formula  symmetry  system  functional  electron band mass [m_0]
Sr2TiSnO6  No. 99  (001) in-plane biaxial strain of +2.25%  TPSS  2.84
Mg2TiGeO6  R3  +1% uniaxial strain along [0001], other dimensions held  LDA  1.38
Sr2ZrSnO6  No. 123  -  GGA-PBE  0.32
NaCrSe2  No. 166  -  r²SCAN  0.43